First-principles data

15R-SiC / DFT-HSE06 / calculated Eg 2.85 eV [experiment: band gap = 3.0 eV (15R, indirect)]
CoAl5 [#123] / DFT-r2SCAN / electron-phonon resistivity at 300 K 7.1 micro-ohm cm
YTaN2O [#46] / DFT-PBEsol / ε(0) 145.5
CdO [#156] / DFT-HSE06 / calculated Eg^dir 0.831 eV [experiment: CdO (rock salt, Fm-3m): smallest direct gap = 2.3 eV]
Si7C [#25], with the lattice vectors of Ge7C / GFN1-xTB (tight binding) / minimum optical phonon frequency ω_min at the Γ point (imaginary modes negative) -158.5 1/cm
MgAu2ZnAl [#156] / DFT-r2SCAN / density of electronic states g(E) within roughly 0.2 eV on either side of the Fermi level 0.241 states/eV per atom
rock-salt NbC, uniaxial strain ε = +2.25% along [111] / PET-MAD-S 1.6 (machine-learned potential) / energy difference ΔE with respect to the unstrained lattice 3.136 meV/atom / axial stress under uniaxial loading (tensile positive) 4.293 GPa
In3BN4 [#215], at 9 gigapascals / DFT-PBEsol / volume 11.8 Å^3/atom
Na2TlInF6 [#146] / DFT-PBEsol (remark: doubtful) / reciprocal of the direction-averaged inverse hole effective mass 3.131 mₑ
Ge3S2Te [P-3m1] / DFT-PBEsol (remark: without LO-TO splitting) / maximum zone-center phonon frequency (no LO-TO splitting) 243 1/cm
Ag2GaAlSe4 [I-4] / DFT-PBEsol (remark: doubtful) / ε(0) 11.1
AlB2N3 [#44], under biaxial strain of +1% in the (010) plane / DFT-HSE06 / calculated Eg 4.56 eV
MnOsAl [#129], uniaxial strain ε = +1% along [100] / PBEsol+SOC / density of electronic states g(E) within roughly 0.2 eV on either side of the Fermi level 0.898 states/eV per atom
AgCuZnSiSe4 [#82], under biaxial strain of +0.5% in the (100) plane / DFT-PBEsol / minimum optical phonon frequency ω_min at the Γ point (imaginary modes negative) 44.94 1/cm
Sc3Ni2Zn [#123] / DFT (LDA) / density of electronic states g(E) within roughly 0.2 eV on either side of the Fermi level 0.663 states/eV per atom
Cu4SnSiS6 [Cm], -1.2% biaxial strain in the (001) plane / r2SCAN+D3(BJ) / volume 18.1 Å^3/atom
MgHfAu2 [#225], with the lattice vectors of MgHfPd2 / SOGGA (remark: without LO-TO splitting) / maximum zone-center phonon frequency (no LO-TO splitting) 287 1/cm
KLaHf2O6 [C2/m] / DFT-PBEsol / volume 18.5 Å^3/atom
LiPd2Si [#225] / MS1 / density of electronic states g(E) within roughly 0.2 eV on either side of the Fermi level 0.415 states/eV per atom / average vF 7.648 10⁵ m/s
MgCdInBi [#47], uniaxial strain ε = -1.6% along [001] / r2SCAN+SOC / density of electronic states g(E) within roughly 0.2 eV on either side of the Fermi level 0.378 states/eV per atom / average vF 9.386 10⁵ m/s
La2YFe3Si6 [#12] / DFT-r2SCAN / density of electronic states g(E) within roughly 0.4 eV on either side of the Fermi level 0.703 states/eV per atom
Ba3SrCa4Sb4 [Amm2] / AM05 (remark: doubtful: it includes the strain energy of another functional's geometry) / mixing energy relative to SrCaSb and BaCaSb in the I4/mmm structure 4.034 meV/atom
SrIn2Se4 [I422] / DFT-r2SCAN / minimum optical phonon frequency ω_min at the Γ point (imaginary modes negative) 44.11 1/cm / orientationally averaged electronic relative permittivity εr,∞ 6.016 / directionally averaged long-wavelength refractive index 2.453 / birefringence Δn (ne − no) 0.351
GaAlB2N4 [Amm2], +1.6% biaxial strain in the (001) plane / DFT-r2SCAN (remark: without LO-TO splitting) / maximum zone-center phonon frequency (no LO-TO splitting) 931 1/cm